Computed values

According to r2SCAN on HSE06 geometries, the v_N-Ca_Al associate in aluminum nitride (charge -1, spin 1/2, about C1 symmetry, nucleus: N with 4 Al at 1.86 to 1.91 Å, 4.91 Å from the atom with the most spin) (remark: in a test radical the isotropic part was over 25% off the all-electron value) has an isotropic hyperfine parameter A_iso of ¹⁴N of 24.9 MHz and an axial part b of the ¹⁴N hyperfine interaction (A∥ = a_iso + 2b) of 2.40 MHz.
According to hybrid DFT (HSE06), the Mg_Ga-Li_Ga associate in gallium nitride (charge -1, spin 1, about Cs symmetry, nucleus: N with 3 Ga at 1.96 Å and 1 Li at 2.27 Å, 3.55 Å from the atom with the most spin) has an isotropic hyperfine parameter A_iso of ¹⁴N of 13.2 MHz, an axial part b of the ¹⁴N hyperfine interaction (A∥ = a_iso + 2b) of 17.9 MHz, a ¹⁴N nuclear quadrupole coupling constant of 4.37 MHz, an EFG asymmetry parameter η of 0.04, a Voronoi spin population of the atom of 0.772 electrons and a net s-electron spin within the atom's projector augmented-wave sphere of 0.019 electrons.